Within HSE06, ZnBeGe2N4 [Pmn21, no. 31] is found to have a calculated band gap of 3.9 eV.

Mo2GeB2 [Pmmn] was studied in r2SCAN, where its density equals 8.47 g/cm³, its energy above competing phases equals 191 meV/atom, its cohesive energy equals 5.72 eV/atom and its states at Fermi level equals 0.46 per eV per atom.

Within r2SCAN, the (112) surface of Li4CaO [I4/mmm] is found to have a surface energy of 0.5 J/m².

ordered In0.5Al0.5Te [P63mc, no. 186] was studied in HSE06, where its magnetic moment equals 0.0 μB per atom.

Tl13Sb5O2 [P-1, no. 2] was studied in r2SCAN, where its density equals 8.93 g/cm³, its energy above competing phases equals 17 meV/atom, its cohesive energy equals 2.54 eV/atom and its states at Fermi level equals 0.06 per eV per atom.

KCuZrSe3 [Cmcm, no. 63] was studied in PBEsol, where its density equals 5.08 g/cm³ and its energy above competing phases equals -54 meV/atom.

fergusonite yttrium niobate [C2/c, no. 15] was studied in PBEsol, where its bulk modulus equals 154 GPa.

Within r2SCAN, Rh5Ge3 (0001) [P-3m1, no. 164] is found to have a work function of 4.5 eV.

In14AlSb3As12 (110) [I-4, no. 82] was studied in r2SCAN, where its surface energy equals 0.7 J/m².

Within r2SCAN+rVV10, Rb2Cd2BrCl5 (101) [Pmc21, no. 26] is found to have a surface energy of 0.4 J/m².

Within r2SCAN, Cu3Sc2GaO6 [P6322, no. 182] is found to have a formation energy of -2.2 eV per atom.

Within r2SCAN+rVV10, Ba2Ir9Al9 [P4/nmm, no. 129] is found to have a volume of 18 Å³ per atom.